Calculated properties

[G0W0@ωB97X-D3(BJ)//ωB97X-D3(BJ)] gaseous NiCl(NH2), name: amidochloronickel (remark: not checked against measurements): negative of the energy of occupied level 19 relative to vacuum, counted from the highest, degenerate levels grouped = 17.1 eV, negative of the energy of occupied level 20 relative to vacuum, counted from the highest, degenerate levels grouped = 23.8 eV, negative of the energy of occupied level 21 relative to vacuum, counted from the highest, degenerate levels grouped = 26.7 eV